Calculations on Pd on Y's site in YAG (Y3Al5O12) (Ia-3d) with HSE06 hybrid DFT yield a distance from the Pd atom to its nearest neighbour, O (charge -1) of 1.99 Å, a displacement of the Pd atom from the lattice site (charge -1) of 0.98 Å, a distance from the Pd atom to its nearest neighbour, O (charge -2) of 2.18 Å, a displacement of the Pd atom from the lattice site (charge -2) of 0.73 Å, a distance from the Pd atom to its nearest neighbour, O (charge -3) of 2.28 Å and a displacement of the Pd atom from the lattice site (charge -3) of 0.69 Å.
Calculations on a substitutional Pd impurity at the Hf site in HfZrO₄ (HZO) (P1̄) (atomically ordered alloy) with HSE06 hybrid DFT yield a distance from the Pd atom to its nearest neighbour, O (charge -3) of 2.07 Å, a displacement of the Pd atom from the lattice site (charge -3) of 0.76 Å, a distance from the Pd atom to its nearest neighbour, O (charge -4) of 1.95 Å and a displacement of the Pd atom from the lattice site (charge -4) of 1.26 Å.
With DD-RSH-CAM, we obtain for a substitutional Pd impurity at the Nb site in ferroelectric LN (R3c) (remark: this charge state isn't settled) a distance from the Pd atom to its nearest neighbour, O (charge +7) of 1.86 Å, a displacement of the Pd atom from the lattice site (charge +7) of 0.55 Å, a distance from the Pd atom to its nearest neighbour, O (charge +6) of 1.85 Å and a displacement of the Pd atom from the lattice site (charge +6) of 0.53 Å.
With DD-RSH-CAM, we obtain for a substitutional Pd impurity at the Pb site in Pb₂ZrTiO₆ (PZT 50/50) (R3m) (substitutional site 3a, coordination number 9 with O ligands, mean bond length at the site 2.77 Å) a distance from the Pd atom to its nearest neighbour, O (charge -1) of 2.20 Å, a displacement of the Pd atom from the lattice site (charge -1) of 1.38 Å, a distance from the Pd atom to its nearest neighbour, O (charge -2) of 2.15 Å and a displacement of the Pd atom from the lattice site (charge -2) of 1.37 Å.